Computed values

HfMoB<sub>2</sub> [No. 38]
functional: DFT (r2SCAN)
shear modulus of elasticity: 200 GPa
E-modulus: 475 GPa
transverse contraction ratio: 0.19
calculated density: 10.8 g/cm3
bulk modulus under hydrostatic loading: 256 GPa
Ranganathan–Ostoja-Starzewski anisotropy index: 0.09

LiNbO3-type PbZnO<sub>3</sub> [No. 161]
functional: DFT (r2SCAN)
V<sub>zz</sub>(O): 7.70 ×10²¹ V/m²
(V<sub>xx</sub> − V<sub>yy</sub>)/V<sub>zz</sub> at the O site: 0.52
absolute value of eQV_zz/h at the oxygen nucleus: 4.76 MHz
highest O NQR frequency: 1.36 MHz